Simulation summary

| formula | system | method | remark | E_B(F 1s) (adsorbate-free surface E_vac = 0, calibrated to one experimental line) [eV] |
|---|---|---|---|---|
| a-HfO2 (6.7 F/nm²) | surface F atom (bonded to 2 Hf, and to Ti of the adsorbate; 1.7 Å below the adsorbate-free surface's top heavy atom) beside intact adsorbed TiCl4, at a coverage of 0.84/nm² | HSE06 ΔSCF on r2SCAN+rVV10 geometries | its lab check passed, but had no case like this; one small patch, and a learned potential made the glass; the surface is metastable, as it has a lower form; a bond of the surface opens | 690.90 |